First-principles data

crystal	space group	case	expt.	method	remark	result
FeNi3	Fm-3m	-	FeNi3 (Cu3Au type, Pm-3m): saturation moment per atom 1.2 μB (ordered, approximate)	PBEsol	-	net magnetic moment μ 1.09 Bohr magnetons per atom
MgO	-	thin (0001)-oriented layer, t ≈ 11 Å, outermost Mg atoms replaced with Zn	-	PBE	-	ionisation energy 5.82 eV
LiI	-	thin (110)-oriented layer, ~10 Å thick	-	PBEsol	-	ionisation energy 5.68 eV
CoPtGeSi	Pmc2₁, No. 26	-	-	PBEsol	-	formation energy -0.55 eV/atom
TaNbN₂	P6̄m2, No. 187	(112̄0) slab, 8.8 Å slab	-	SevenNet-0 (machine-learned potential)	-	surface energy per unit area 2.02 J/m^2
Li₂MgBi	P4/mmm, No. 123	In at the Bi position (InBi), 1 of 8 replaced	-	RPBE	doubtful: it includes the strain energy of another functional's geometry	energy of substitution 0.84 eV
Al₄P₂AsSb	R3m, No. 160	(112̄0) slab, 8.1 Å slab	-	HSE06	-	ionisation energy 5.57 eV
rutile VO₂	-	(100) slab, 6.8 Å slab	-	r2SCAN+rVV10	doubtful: differences from other cells or methods may come from unequal k-meshes, smearings or other settings	highest spin moment of any atom 1.220 μB
beta-Si₃N₄	P6₃/m, No. 176	(0001) slab, 7.3 Å slab	Si3N4 (phase not stated): mean surface energy 1.8 J/m² (powder, clean, not oxidised)	PW91	doubtful: it includes the strain energy of another functional's geometry	surface energy per unit area 2.69 J/m^2
zinc-blende SnGe	-	(110) slab, 11.0 Å film with H-terminated surfaces	-	r2SCAN+rVV10	-	calculated lowest direct bandgap 0.617 eV
Be₃Cu	C2/m, No. 12	-	-	LDA	-	formation energy -0.07 eV/atom
FeNiB	Fmmm, No. 69	-	-	r2SCAN	-	atomic volume 8.9 Å^3/atom
fluorite-type CoSi₂	Fm3̄m, No. 225	neutral Si on the Co site (SiCo), supercell size: 24 atoms	-	PBE	-	density of states within about 0.4 eV of the Fermi energy 0.246 states/eV per atom
TaSiC₂	R3m, No. 160	(112̄0) slab, 8.0 Å slab	-	r2SCAN	-	work function Φ 4.15 eV
In₃PAs₂	C222₁, No. 20	-	-	SevenNet-0 (machine-learned potential)	-	incompressibility 46 GPa
MoSTe	-	P substituting for S in a sheet, 25% P	-	PBEsol	-	calculated width of the largest electronic gap close to E_F 0.535 eV; calculated E_gap (HOMO-LUMO) 0.000 eV
Ge₂N₂O	Cmc2₁, No. 36	(010) slab, 8.8 Å slab	-	LDA	-	E_vac − E_CBM 5.21 eV
PtPdGe₂	P2₁/m, No. 11	(010) slab, 7.3 Å slab	-	PBEsol	-	density of states within about 0.2 eV of the Fermi energy 0.391 states/eV per atom
Y₂CSe	R3̄m, No. 166	-	-	PBEsol	doubtful	density of states within about 0.2 eV of the Fermi energy 0.073 states/eV per atom
Ni₃Sn	P6₃/mmc, No. 194	(0001) slab, 8.4 Å slab	-	WC	doubtful: it includes the strain energy of another functional's geometry	surface energy per unit area 1.63 J/m^2
Cd₂TeSe	P4̄m2, No. 115	neutral missing Te atom (VTe), 32-atom host supercell, chemical potentials taken from the elemental phases	-	PET-OMAD-S+D3(BJ) (machine-learned potential)	-	E_form 2.29 eV
BiCl	C2/m, No. 12	neutral missing Bi atom (VBi) (3-fold site), supercell size: 24 atoms	-	r2SCAN+D3(BJ)	-	average outward relaxation of the first-neighbor shell around the defect -0.285 angstrom; maximum change in position of a host atom 1.594 angstrom
SnGeBi₄Te₈	C2/m, No. 12	-	-	rev-vdW-DF2	-	lattice parameter along the a axis 27.81 angstrom; b 4.402 angstrom; unit-cell edge length c 7.640 angstrom; ρ 7.306 g/cc; average nearest-neighbor distance ⟨d_NN⟩ 3.068 angstrom; lattice parameter β (conventional cell) 95.36 °
TaC	-	thin (001)-oriented layer, t ≈ 11 Å, outermost Ta atoms replaced with Nb	-	PBEsol	-	work function Φ 3.70 eV